r²SCAN gives AuCu4In in Cmmm a N(E) within ~0.2 eV of E$_{F}$ of 0.285 states/eV per atom. LAK gives LaAgPb$_{2}$Al in I$\bar{4}$m2 a N(E) within ~0.2 eV of E$_{F}$ of 0.375 states/eV per atom. LDA predicts that Sc$_{2}$BiS in R$\bar{3}$m has a N(E) within ~0.2 eV of E$_{F}$ of 0.628 states/eV per atom, a Fermi-surface average of v$_{F}$ of 3.825 10⁵ m/s, a polycrystalline shear modulus in the Voigt-Reuss-Hill approximation of 45.15 GPa, a modulus of elasticity (Hill average) of 116.4 GPa, a C$_{11}$ of 138.0 GPa and a C$_{12}$ of 52.61 GPa. TM predicts that AuAgPd2In2 in P3m1 (+1% biaxial strain in the (0001) plane) has a N(E) within ~0.2 eV of E$_{F}$ of 0.386 states/eV per atom. r²SCAN gives Ti$_{3}$VB$_{4}$ in Cm (uniaxial strain ε = +0.75% along [100]) a N(E) within ~0.2 eV of E$_{F}$ of 0.449 states/eV per atom, a strain-induced change in total energy of 0.653 meV per atom and a uniaxial normal stress (compression negative) of 3.006 GPa. MS-B86bl predicts that Ti$_{4}$RuRh in P4/mmm (in the Zr$_{4}$RuRh lattice) has a N(E) within ~0.2 eV of E$_{F}$ of 1.119 states/eV per atom. r²SCAN predicts that Ga$_{5}$N$_{2}$As$_{2}$Sb in Cm has a N(E) within ~0.2 eV of E$_{F}$ of 0.086 states/eV per atom. SOGGA11 predicts that PtCoO2 in R-3m (+2.25% shear strain between [1-100] and [0001]) has a N(E) within ~0.2 eV of E$_{F}$ of 0.176 states/eV per atom, a Fermi-surface average of v$_{F}$ of 6.260 10⁵ m/s, a strain-induced change in total energy of 1.210 meV per atom and a stress in shear of 1.678 GPa.